Simulation summary

When an O vacancy (charge +1; the missing O was bonded to 1 In and 2 Zn; nearest metals Zn at 2.0 Å, In at 2.2 Å, Zn at 2.9 Å, Ga at 3.1 Å and Ga at 3.3 Å) in reduced-density amorphous InGaZnO4 (ρ = 5.24 g cm⁻³) is calculated with LAK on r2SCAN geometries (remark: not checked against measurements; a learned potential made the glass; it may ionize in a larger cell; this form is never the stable one in HSE06), the RMS field spread σB of the whole In, Ga and H EPR hyperfine pattern about its center of gravity is 353.3 mT, the standard deviation of the complete electron paramagnetic resonance line shape from hyperfine coupling to all indium, gallium and hydrogen nuclei but the single largest contributor is 65.7 mT and the spin PR (fraction of the ~170-atom supercell) is 0.072.